Simulation summary

triclinic WO3 in P-1 by r²SCAN+rVV10 → G 43 GPa, Young's modulus 99 GPa
Na2AgAlP2 in Cmce by r²SCAN+rVV10 → G 29 GPa, Young's modulus 72 GPa
RbAs in P2_12_12_1, orthorhombic by r²SCAN+rVV10 → G 8 GPa, Young's modulus 22 GPa
K2TeI2Cl4 in I4/m, tetragonal by r²SCAN+rVV10 → G 7 GPa, Young's modulus 17 GPa
Bi2SrTe4 in Pnma, orthorhombic by r²SCAN → G 14 GPa, Young's modulus 37 GPa
Cu5Pt5Sr2 in Cmmm, orthorhombic by r²SCAN → G 52 GPa, Young's modulus 138 GPa
InAuI4 in C2/c, monoclinic by r²SCAN+rVV10 → G 4 GPa, Young's modulus 11 GPa
AuGa in Pnma by r²SCAN → G 28 GPa, Young's modulus 77 GPa